Simulation summary

RPBE at r²SCAN's lattice predicts that the (Mg(Zn)–H(i)) defect complex in wurtzite zinc(II) oxide (space group No. 186) (charge +1, Cs symmetry, local vibrational mode: the highest of 7 found about its light atoms, mainly a stretch of O-H) has a harmonic vibrational frequency of 3616 cm^-1.
r²SCAN+rVV10 gives the band of the O-H stretch of hydrogen-bonded OH bonded to two Ga (the 2nd highest in wavenumber of 4 such; 2 modes per cell) on hydroxylated (010) surface of β-Ga2O3 with terminal and bridging OH densities of 5.8 and 5.8 nm⁻² respectively (slab model with a cell area of 1.4 nm²) (remark: such values missed their lab check in r2SCAN+rVV10; noisy force constants) an ω_harm (intensity-weighted mean) of 3301 cm^-1 and a harmonic frequency of the deuterated isotopologue (D replacing H) of 2405 cm^-1.
ωB97X-D3(BJ) predicts that gaseous CH2I⁻ (singlet, anion of: iodomethyl radical) has a harmonic frequency ω_1 (of 6 modes, lowest first) of 383 cm^-1, a harmonic frequency ω_2 (of 6 modes, lowest first) of 978 cm^-1, a harmonic frequency ω_3 (of 6 modes, lowest first) of 980 cm^-1, a harmonic frequency ω_4 (of 6 modes, lowest first) of 1391 cm^-1, a harmonic frequency ω_5 (of 6 modes, lowest first) of 2934 cm^-1 and a harmonic frequency ω_6 (of 6 modes, lowest first) of 3000 cm^-1.
GGA-PBEsol predicts that the band of the bend of OH bonded to two Al (the highest in wavenumber of 3 such; one mode per cell) at the reacting site after the step O-H* + SiMe3Cl → O-SiMe3* + HCl on hydroxylated alpha-Al2O3 (0001) carrying 15.3 × 10¹⁴ bridging OH/cm² (slab model with a cell area of 1.4 nm²) (remark: such values missed their lab check in r2SCAN+rVV10; the product may have lower forms) has a harmonic frequency of 1041 cm^-1.